Calculated properties

With TM, we obtain for the neutral S self-interstitial in KTaS₅ (potassium tantalum sulfide) (No. 14) (56-atom cell, μ_i = μ_i(pure element)) (remark: doubtful: it includes the strain energy of another functional's geometry) an energy of formation of 0.44 eV. Calculations on a neutral Ga vacancy (site 1 of 2) in Mg₃Ga₂GeO₈ (No. 8) (28-atom cell, μ_i = μ_i(pure element)) with DFT (r2SCAN) yield an energy of formation of 9.24 eV. Calculations on a neutral O vacancy in ZnInNO (Pca21) (32-atom cell, from the pure elements) with r2SCAN+D3(BJ) yield an energy of formation of 4.24 eV. Calculations on the neutral Ba self-interstitial in Ba₂ScIrO₆ (barium scandium iridium oxide) (No. 225) (30-atom cell, μ_i = μ_i(pure element)) with DFT (PBEsol) (remark: doubtful) yield an energy of formation of 7.09 eV. Calculations on a neutral Rb vacancy in Rb-Na-Au-Bi compound RbNa₂Au₃Bi₂ (No. 166) (32-atom cell, μ_i = μ_i(pure element)) with PBEsol+D3(BJ) (remark: doubtful: it includes the strain energy of another functional's geometry) yield an energy of formation of 2.41 eV. Calculations on a neutral Rh-on-In antisite defect (site 2 of 4) in Y-Rh-In compound Y₃Rh₄In₇ (No. 2) (28-atom cell, μ_i = μ_i(pure element)) with DFT (r2SCAN) yield an energy of formation of 0.51 eV. Calculations on a neutral Si vacancy (site 1 of 3) in La2RhNi3Si4 (P-4m2) (30-atom cell, from the pure elements) with GAM (remark: doubtful: it includes the strain energy of another functional's geometry) yield an energy of formation of 2.92 eV. Calculations on the neutral O self-interstitial in Ga₂MnWO₈ (gallium manganese tungsten oxide) (No. 65) (24-atom cell, μ_i = μ_i(pure element)) with hybrid DFT (HSE06) (remark: doubtful: it includes the strain energy of another functional's geometry) yield an energy of formation of 2.53 eV. Calculations on a neutral Sc-on-Ni antisite defect (site 2 of 4) in Sc-Ni-Sn compound Sc₃Ni₈Sn (No. 8) (36-atom cell, μ_i = μ_i(pure element)) with DFT (r2SCAN) yield an energy of formation of 1.32 eV. With r2SCAN+rVV10, we obtain for a neutral Sn-on-Cu antisite in Ni6AuCu2Sn3 (I4/mmm) (24-atom cell, from the pure elements) an energy of formation of 0.84 eV. Calculations on the neutral In self-interstitial in In₃N₂P (No. 1) (24-atom cell, μ_i = μ_i(pure element)) with DFT (r2SCAN) yield an energy of formation of 3.84 eV. Calculations on a neutral C vacancy in Mn₄AlSnC₂ (manganese aluminum tin carbide) (No. 187) (32-atom cell, μ_i = μ_i(pure element)) with SevenNet-l3i5 (machine-learned potential) (remark: not the ground state; doubtful: it relaxed to a cell whose proportions differ from the given one's by over 8%) yield an energy of formation of 0.42 eV. With BEEF-vdW, we obtain for a neutral Se vacancy (site 3 of 4) in ordered Cd₀.₇₅Hg₀.₂₅Se (No. 6) (32-atom cell, μ_i = μ_i(pure element)) (remark: doubtful: it includes the strain energy of another functional's geometry) an energy of formation of 1.19 eV. With r2SCAN-L, we obtain for a neutral C interstitial in Hf2Pt9Pd (P4/mmm) (24-atom cell, from the pure elements) (remark: doubtful: it includes the strain energy of another functional's geometry) an energy of formation of 1.33 eV. With r2SCAN+rVV10, we obtain for a neutral Br vacancy (site 1 of 2) in ordered K₀.₅Na₀.₅SrBr₃ (No. 146) (30-atom cell, μ_i = μ_i(pure element)) an energy of formation of 4.65 eV. Calculations on a neutral Al vacancy (next to 1 As and 3 P) in In2Al2P3As (P3m1) (32-atom cell, from the pure elements) with DFT-LDA (remark: doubtful: it includes the strain energy of another functional's geometry) yield an energy of formation of 4.67 eV.